Q: What does r2SCAN meta-GGA give for an O atom (neighbours Ga at 1.86 Å (which has 3 O), Ga at 1.87 Å (4 O), Ga at 2.06 Å (5 O); 2.69 Å from the defect) at an O vacancy with one H 3.6 Å away (charge 0; as H on metal; the missing O was bonded to 2 Ga and 1 Zn; the metals nearest to the vacant site are Ga at 1.6 Å, Ga at 1.8 Å, Zn at 2.1 Å, Ga at 3.2 Å and Ga at 3.3 Å) in amorphous GaZnO_x (Ga/Zn = 2/1) (remark: not checked against measurements; a learned potential made the glass; this form is never the stable one in HSE06)?
A: The isotropic ¹⁷O hyperfine coupling is -50.3 MHz, the principal ¹⁷O hyperfine value (smallest in size) is -36.1 MHz, the principal ¹⁷O hyperfine value (middle in size) is -36.7 MHz and the principal ¹⁷O hyperfine value (largest in size) is -78.0 MHz.

Q: What does LAK on r2SCAN geometries give for an O atom (neighbours Zn at 1.91 Å (which has 4 O), Zn at 1.92 Å (4 O), Zn at 2.12 Å (5 O), Zn at 2.14 Å (4 O); 2.78 Å from the defect) at an O vacancy with one H 2.1 Å away (charge 0; as H on metal; the missing O was bonded to 4 Zn; the metals nearest to the vacant site are Zn at 1.9 Å, Zn at 2.0 Å, Zn at 2.1 Å, Zn at 2.4 Å and Zn at 2.7 Å) in amorphous InZnO_x (In/Zn = 1/5) (remark: not checked against measurements; a learned potential made the glass; it may ionize in a larger cell; this form is never the stable one in HSE06)?
A: The isotropic ¹⁷O hyperfine coupling is -67.7 MHz, the principal ¹⁷O hyperfine value (smallest in size) is -58.5 MHz, the principal ¹⁷O hyperfine value (middle in size) is -58.6 MHz and the principal ¹⁷O hyperfine value (largest in size) is -86.0 MHz.

Q: What does HSE06 on r2SCAN geometries give for an O atom (neighbours Ga at 1.96 Å (which has 5 O), Ga at 1.99 Å (4 O), In at 2.31 Å (6 O), In at 2.41 Å (7 O); 2.33 Å from the defect) at an O vacancy with one H 3.1 Å away (charge 0; as H on metal; the missing O was bonded to 1 In and 2 Ga; the metals nearest to the vacant site are Ga at 1.9 Å, Ga at 2.2 Å, In at 2.2 Å, Ga at 2.6 Å and Ga at 3.5 Å) in amorphous InGaO_x (In/Ga = 1/1) (remark: not checked against measurements; a learned potential made the glass; it may ionize in a larger cell; this form is never the stable one in HSE06)?
A: The isotropic ¹⁷O hyperfine coupling is -37.2 MHz, the principal ¹⁷O hyperfine value (smallest in size) is -27.9 MHz, the principal ¹⁷O hyperfine value (middle in size) is -28.1 MHz and the principal ¹⁷O hyperfine value (largest in size) is -55.7 MHz.

Q: What does r2SCAN meta-GGA give for an O atom (neighbours Ga at 1.83 Å (which has 4 O), Ga at 1.84 Å (4 O), In at 2.16 Å (4 O); 3.11 Å from the defect) at an O vacancy holding one H (charge 0; as H on metal; the missing O was bonded to 1 In and 2 Ga; nearest metals Ga at 1.7 Å, In at 2.1 Å, Ga at 2.4 Å, In at 3.0 Å and Ga at 3.6 Å) in amorphous InGaO_x (In/Ga = 1/2) (remark: not checked against measurements; a learned potential made the glass; it may ionize in a larger cell; this form is never the stable one in HSE06)?
A: The isotropic ¹⁷O hyperfine coupling is -55.1 MHz, the principal ¹⁷O hyperfine value (smallest in size) is -48.5 MHz, the principal ¹⁷O hyperfine value (middle in size) is -48.6 MHz and the principal ¹⁷O hyperfine value (largest in size) is -68.0 MHz.

Q: What does HSE06 on r2SCAN geometries give for an O atom (neighbours Ga at 1.84 Å (which has 3 O), Ga at 1.84 Å (4 O), Zn at 2.03 Å (4 O); 3.35 Å from the defect) at an O vacancy holding one H (charge 0; as H on metal; the missing O was bonded to 3 Ga; nearest metals Ga at 1.6 Å, Ga at 2.0 Å, Ga at 2.1 Å, Zn at 3.2 Å and Zn at 3.3 Å) in amorphous GaZnO_x (Ga/Zn = 1/1) (remark: not checked against measurements; a learned potential made the glass; it may ionize in a larger cell; this form is never the stable one in HSE06)?
A: The isotropic ¹⁷O hyperfine coupling is -67.4 MHz, the principal ¹⁷O hyperfine value (smallest in size) is -55.8 MHz, the principal ¹⁷O hyperfine value (middle in size) is -55.9 MHz and the principal ¹⁷O hyperfine value (largest in size) is -90.5 MHz.

Q: What does LAK on r2SCAN geometries give for an O atom (neighbours In at 2.14 Å (which has 6 O), In at 2.19 Å (6 O), In at 2.21 Å (6 O), In at 2.24 Å (4 O); 2.81 Å from the defect) at an O vacancy with one H 2.5 Å away (charge 0; as H on metal; the missing O was bonded to 3 In and 1 Zn; the metals nearest to the vacant site are In at 2.0 Å, In at 2.4 Å, In at 2.5 Å, In at 2.5 Å and Zn at 3.7 Å) in amorphous In-Zn oxide (In:Zn = 5:1) (remark: not checked against measurements; a learned potential made the glass; it may ionize in a larger cell; this form is never the stable one in HSE06)?
A: The isotropic ¹⁷O hyperfine coupling is -66.0 MHz, the principal ¹⁷O hyperfine value (smallest in size) is -55.8 MHz, the principal ¹⁷O hyperfine value (middle in size) is -56.0 MHz and the principal ¹⁷O hyperfine value (largest in size) is -86.4 MHz.

Task: estimate the HSE06 on r2SCAN geometries result for an O atom (neighbours Ga at 1.83 Å (which has 4 O), Zn at 1.98 Å (4 O), Zn at 1.99 Å (4 O), In at 2.35 Å (6 O); 3.59 Å from the defect) at an O vacancy holding one H (charge 0; as H on metal; the missing O was bonded to 1 Ga and 2 Zn; nearest metals Zn at 1.6 Å, Zn at 1.8 Å, Ga at 2.2 Å, Zn at 3.3 Å and Ga at 3.3 Å) in a-InGaZnO₄ (low density, 5.53 g/cc) (remark: not checked against measurements; a learned potential made the glass; this form is never the stable one in HSE06).
Answer: isotropic ¹⁷O hyperfine coupling -46.7 MHz, principal ¹⁷O hyperfine value (smallest in size) -39.0 MHz, principal ¹⁷O hyperfine value (middle in size) -39.3 MHz and principal ¹⁷O hyperfine value (largest in size) -61.9 MHz

Q: What does HSE06 on r2SCAN geometries give for an O atom (neighbours Ga at 1.81 Å (which has 4 O), Ga at 1.85 Å (5 O), Zn at 1.95 Å (4 O); 3.09 Å from the defect) at an O vacancy holding one H (charge 0; as H on metal; the missing O was bonded to 2 Ga and 2 Zn; nearest metals Zn at 1.8 Å, Ga at 1.9 Å, Ga at 2.0 Å, Zn at 2.2 Å and Ga at 3.3 Å) in amorphous GaZnO_x (Ga/Zn = 5/1) (remark: not checked against measurements; a learned potential made the glass; it may ionize in a larger cell; this form is never the stable one in HSE06)?
A: The isotropic ¹⁷O hyperfine coupling is -64.6 MHz, the principal ¹⁷O hyperfine value (smallest in size) is -54.1 MHz, the principal ¹⁷O hyperfine value (middle in size) is -54.7 MHz and the principal ¹⁷O hyperfine value (largest in size) is -85.1 MHz.

Q: What does LAK on r2SCAN geometries give for an O atom (neighbours Zn at 1.92 Å (which has 3 O), Zn at 1.95 Å (4 O), Zn at 1.97 Å (4 O), Zn at 2.10 Å (4 O); 2.84 Å from the defect) at an O vacancy holding one H (charge 0; as H on metal; the missing O was bonded to 4 Zn; nearest metals Zn at 1.5 Å, Zn at 1.6 Å, Zn at 1.8 Å, Zn at 2.4 Å and Zn at 3.5 Å) in amorphous Ga-Zn oxide (Ga:Zn = 1:2) (remark: not checked against measurements; a learned potential made the glass; this form is never the stable one in HSE06)?
A: The isotropic ¹⁷O hyperfine coupling is -46.4 MHz, the principal ¹⁷O hyperfine value (smallest in size) is -35.6 MHz, the principal ¹⁷O hyperfine value (middle in size) is -35.9 MHz and the principal ¹⁷O hyperfine value (largest in size) is -67.6 MHz.

Task: estimate the r2SCAN meta-GGA result for an O atom (neighbours Ga at 1.91 Å (which has 4 O), In at 2.21 Å (5 O), In at 2.22 Å (6 O), In at 2.29 Å (6 O); 3.23 Å from the defect) at an O vacancy holding one H (charge 0; as H on metal; the missing O was bonded to 2 In and 1 Ga; nearest metals In at 1.7 Å, Ga at 2.0 Å, In at 2.2 Å, Zn at 3.8 Å and In at 3.9 Å) in In-Ga-Zn oxide (amorphous, 2:1:1 metal atomic ratio) (remark: not checked against measurements; a learned potential made the glass; it may ionize in a larger cell; this form is never the stable one in HSE06).
Answer: isotropic ¹⁷O hyperfine coupling -73.0 MHz, principal ¹⁷O hyperfine value (smallest in size) -60.0 MHz, principal ¹⁷O hyperfine value (middle in size) -60.0 MHz and principal ¹⁷O hyperfine value (largest in size) -99.0 MHz

Task: estimate the HSE06 on r2SCAN geometries result for an O atom (neighbours Zn at 1.90 Å (which has 4 O), Zn at 1.94 Å (4 O), Zn at 2.06 Å (4 O), In at 2.28 Å (4 O); 3.19 Å from the defect) at an O vacancy with one H 4.7 Å away (charge 0; as H on metal; the missing O was bonded to 1 In and 2 Zn; the metals nearest to the vacant site are In at 1.6 Å, Zn at 2.2 Å, Zn at 2.4 Å, Zn at 3.1 Å and Ga at 3.4 Å) in amorphous In-Ga-Zn oxide (In:Ga:Zn = 1:1:2) (remark: not checked against measurements; a learned potential made the glass; it may ionize in a larger cell; this form is never the stable one in HSE06).
Answer: isotropic ¹⁷O hyperfine coupling -65.0 MHz, principal ¹⁷O hyperfine value (smallest in size) -48.7 MHz, principal ¹⁷O hyperfine value (middle in size) -48.9 MHz and principal ¹⁷O hyperfine value (largest in size) -97.3 MHz

Task: estimate the LAK on r2SCAN geometries result for an O atom (neighbours Ga at 1.83 Å (which has 4 O), In at 2.06 Å (6 O), In at 2.13 Å (4 O); 3.26 Å from the defect) at an O vacancy with one H 2.7 Å away (charge 0; as H on metal; the missing O was bonded to 1 In, 1 Ga and 2 Zn; the metals nearest to the vacant site are Ga at 1.7 Å, In at 2.0 Å, Zn at 2.8 Å, Zn at 3.0 Å and Zn at 3.0 Å) in amorphous In-Ga-Zn oxide (In:Ga:Zn = 3:1:2) (remark: not checked against measurements; a learned potential made the glass; it may ionize in a larger cell; this form is never the stable one in HSE06).
Answer: isotropic ¹⁷O hyperfine coupling -41.7 MHz, principal ¹⁷O hyperfine value (smallest in size) -33.9 MHz, principal ¹⁷O hyperfine value (middle in size) -34.1 MHz and principal ¹⁷O hyperfine value (largest in size) -57.2 MHz

Q: What does LAK on r2SCAN geometries give for an O atom (neighbours Ga at 1.82 Å (which has 4 O), Ga at 2.04 Å (6 O), In at 2.17 Å (4 O); 4.14 Å from the defect) at an O vacancy holding one H (charge 0; as H on metal; the missing O was bonded to 2 In and 2 Zn; nearest metals Zn at 1.9 Å, In at 2.3 Å, In at 2.3 Å, Zn at 2.5 Å and Zn at 3.1 Å) in amorphous In-Ga-Zn oxide (In:Ga:Zn = 3:1:1) (remark: not checked against measurements; a learned potential made the glass; it may ionize in a larger cell; this form is never the stable one in HSE06)?
A: The isotropic ¹⁷O hyperfine coupling is -87.0 MHz, the principal ¹⁷O hyperfine value (smallest in size) is -76.0 MHz, the principal ¹⁷O hyperfine value (middle in size) is -77.0 MHz and the principal ¹⁷O hyperfine value (largest in size) is -109 MHz.

Task: estimate the r2SCAN meta-GGA result for an O atom (neighbours Ga at 1.89 Å (which has 4 O), Ga at 1.90 Å (4 O), Ga at 1.96 Å (3 O); 2.48 Å from the defect) at an O vacancy holding one H (charge 0; as H on metal; the missing O was bonded to 1 In, 1 Ga and 1 Zn; nearest metals Ga at 1.8 Å, Zn at 2.2 Å, In at 2.5 Å, Zn at 3.2 Å and Ga at 3.2 Å) in In-Ga-Zn oxide (amorphous, 1:2:1 metal atomic ratio) (remark: not checked against measurements; a learned potential made the glass; this form is never the stable one in HSE06).
Answer: isotropic ¹⁷O hyperfine coupling -112 MHz, principal ¹⁷O hyperfine value (smallest in size) -101 MHz, principal ¹⁷O hyperfine value (middle in size) -101 MHz and principal ¹⁷O hyperfine value (largest in size) -135 MHz

Task: estimate the LAK on r2SCAN geometries result for an O atom (neighbours Ga at 1.89 Å (which has 3 O), Zn at 1.94 Å (4 O), Zn at 2.08 Å (4 O), Zn at 2.18 Å (4 O); 3.07 Å from the defect) at an O vacancy holding one H (charge 0; as H on metal; the missing O was bonded to 2 Ga and 1 Zn; nearest metals Ga at 1.8 Å, Ga at 1.8 Å, Zn at 1.9 Å, Zn at 3.3 Å and Zn at 3.4 Å) in amorphous Ga-Zn oxide (Ga:Zn = 1:5) (remark: not checked against measurements; a learned potential made the glass; it may ionize in a larger cell; this form is never the stable one in HSE06).
Answer: isotropic ¹⁷O hyperfine coupling -61.3 MHz, principal ¹⁷O hyperfine value (smallest in size) -50.7 MHz, principal ¹⁷O hyperfine value (middle in size) -50.9 MHz and principal ¹⁷O hyperfine value (largest in size) -82.4 MHz

Task: estimate the LAK on r2SCAN geometries result for an O atom (neighbours In at 2.06 Å (which has 5 O), In at 2.07 Å (5 O), In at 2.14 Å (5 O); 1.8 Å from the defect) at an O vacancy with one H 3.2 Å away (charge 0; as H on metal; the missing O was bonded to 4 In; the metals nearest to the vacant site are In at 1.9 Å, In at 2.0 Å, In at 2.4 Å, In at 3.8 Å and In at 3.8 Å) in amorphous InGaO_x (In/Ga = 3/1) (remark: not checked against measurements; a learned potential made the glass; it may ionize in a larger cell; this form is never the stable one in HSE06).
Answer: isotropic ¹⁷O hyperfine coupling -52.4 MHz, principal ¹⁷O hyperfine value (smallest in size) -45.8 MHz, principal ¹⁷O hyperfine value (middle in size) -46.3 MHz and principal ¹⁷O hyperfine value (largest in size) -65.0 MHz

Q: What does LAK on r2SCAN geometries give for an O atom (neighbours Ga at 1.85 Å (which has 4 O), In at 2.14 Å (6 O), In at 2.26 Å (6 O); 2.76 Å from the defect) at an O vacancy with one H 2.8 Å away (charge 0; as H on metal; the missing O was bonded to 2 In and 1 Ga; the metals nearest to the vacant site are Ga at 1.8 Å, Ga at 2.3 Å, In at 2.4 Å, Zn at 2.5 Å and In at 2.9 Å) in amorphous In-Ga-Zn oxide (In:Ga:Zn = 4:2:3) (remark: not checked against measurements; a learned potential made the glass; it may ionize in a larger cell; this form is never the stable one in HSE06)?
A: The isotropic ¹⁷O hyperfine coupling is -40.7 MHz, the principal ¹⁷O hyperfine value (smallest in size) is -33.8 MHz, the principal ¹⁷O hyperfine value (middle in size) is -34.1 MHz and the principal ¹⁷O hyperfine value (largest in size) is -54.3 MHz.

Q: What does LAK on r2SCAN geometries give for an O atom (neighbours In at 2.12 Å (which has 5 O), In at 2.13 Å (3 O), Zn at 2.19 Å (5 O), In at 2.23 Å (6 O); 2.92 Å from the defect) at an O vacancy with one H 2.7 Å away (charge 0; as H on metal; the missing O was bonded to 3 In; the metals nearest to the vacant site are In at 1.7 Å, Zn at 2.4 Å, In at 2.5 Å, Zn at 2.5 Å and Zn at 3.2 Å) in amorphous InZnO_x (In/Zn = 2/1) (remark: not checked against measurements; a learned potential made the glass; the structure isn't a minimum in HSE06; it may ionize in a larger cell; this form is never the stable one in HSE06)?
A: The isotropic ¹⁷O hyperfine coupling is -24.6 MHz, the principal ¹⁷O hyperfine value (smallest in size) is -17.0 MHz, the principal ¹⁷O hyperfine value (middle in size) is -17.5 MHz and the principal ¹⁷O hyperfine value (largest in size) is -39.3 MHz.